First-principles data

In2GaAlSb4 (space group Cm) by SevenNet-0 (machine-learned potential) -> heat of formation -0.13 eV atom⁻¹
MoS2, atomically thin sheet by DFT-PBE -> average DOS within approximately ±0.2 eV of the Fermi level 0.428 states/eV per atom, mean in-plane stiffness (2D Young's modulus) 89.54 N/m